| Crystal | Symmetry | Theory | Long-wavelength refractive index | High-frequency dielectric constant | Real refractive index (589 nm) | Long-wavelength birefringence | Birefringence at 589 nm | Abbe number V_d |
|---|---|---|---|---|---|---|---|---|
| FrCuGaF₆ | Imma | r²SCAN shifted to the HSE06 gap | 1.49 | 2.22 | 1.50 | 0.041 | 0.045 | 84 |